Computed values

* ditantalum silicide (I4/mcm, #140), free-standing (110) slab, 0.29 nm thick,, slab of 3 atomic layers cleaved to leave Ta 0.75 Å above the underlying Si plane on each face: DFT-r2SCAN (remark: the relaxation wasn't fully converged; magnetic here, unlike the bulk, perhaps spuriously; functionals differ widely on its moments) Fermi-level DOS per atom 0.818 states/(eV atom)
* zirconium trialuminide (I4/mmm, #139), free-standing (001) slab, 2.8 nm thick,, D0₂₃ structure, symmetric Al-terminated slab of 19 layers, cut 2.14 Å above the next layer containing both Al and Zr: PBEsol + non-self-consistent spin-orbit coupling on rescaled r²SCAN geometries Fermi-level DOS per atom 0.393 states/(eV atom)
* cobalt disilicide (Fm-3m, #225), Pd randomly substituted for Co, defect-to-lattice-site ratio 12.1:100, corresponding to 36% of the cobalt positions: DFT-PBEsol Fermi-level DOS per atom 0.28 states/(eV atom)
* iridium (Fm-3m, #225), suspended 2.15 nm diameter [110]-oriented nanowire, 69 atoms in one repeat length: RPBE on rescaled r²SCAN geometries Fermi-level DOS per atom 1.30 states/(eV atom)
* titanium disilicide (Fddd, #70), F randomly substituted for Si, defect-to-lattice-site ratio 2.9:100, corresponding to 4% of the silicon positions: DFT-PBEsol Fermi-level DOS per atom 0.38 states/(eV atom)
* copper dialuminide (I4/mcm, #140), Mg randomly substituted for Al, defect-to-lattice-site ratio 6.2:100, corresponding to 9% of the aluminum positions: r²SCAN on PBEsol geometries Fermi-level DOS per atom 0.33 states/(eV atom)
* nickel (Fm-3m, #225), suspended 0.87 nm diameter [110]-oriented nanowire, 14 atoms in one repeat length: RPBE on rescaled PBEsol geometries Fermi-level DOS per atom 1.89 states/(eV atom)
* scandium trialuminide (Pm-3m, #221), Si randomly substituted for Al, defect-to-lattice-site ratio 2.9:100, corresponding to 4% of the aluminum positions: DFT-PBEsol Fermi-level DOS per atom 0.35 states/(eV atom)
* IrAl (Pm-3m), randomly placed Cl atoms on Ir sites, 11.8 per 100 lattice sites, or 24% of the Ir sites: r²SCAN on PBEsol geometries (remark: the lattice partly rebuilt itself on relaxing; a cell changed shape, which a film might not allow; not fully relaxed) Fermi-level DOS per atom 0.23 states/(eV atom)
* OsSi (Pm-3m), free-standing 2.91 nm thick (110) film, 14 atomic layers: DFT-r2SCAN Fermi-level DOS per atom 0.231 states/(eV atom)
* osmium (P6_3/mmc, #194), free-standing (0001) slab, 1.08 nm thick,, thickness: 5 atomic layers, adsorbate: Cl (ordered, top side only), coverage: 7.7 atoms/nm²: DFT-r2SCAN Fermi-level DOS normalized per conductor atom 0.993 states/(eV atom)
* wolfram (Im-3m, #229), Ge randomly substituted for W, 6.0 for every 100 atomic sites of the perfect crystal: DFT-PBEsol Fermi-level DOS per atom 0.43 states/(eV atom)
* triniobium aluminide (Pm-3n, #223), suspended 0.46 nm diameter [110]-oriented nanowire, 7-atom Al2Nb5 repeat unit: PBEsol on rescaled r²SCAN geometries Fermi-level DOS per atom 1.17 states/(eV atom)
* nickel monoaluminide (Pm-3m, #221), Rh randomly substituted for Ni, defect-to-lattice-site ratio 11.8:100, corresponding to 24% of the nickel positions: LDA on PBEsol geometries Fermi-level DOS per atom 0.45 states/(eV atom)
* Mo (Im-3m), randomly placed Pd atoms on Mo sites, 3.0 per 100 lattice sites: DFT-PBEsol Fermi-level DOS per atom 0.63 states/(eV atom)
* ruthenium metal (P6_3/mmc, #194), Zn randomly substituted for Ru, 12.0 for every 100 atomic sites of the perfect crystal: r²SCAN on PBEsol geometries Fermi-level DOS per atom 0.81 states/(eV atom)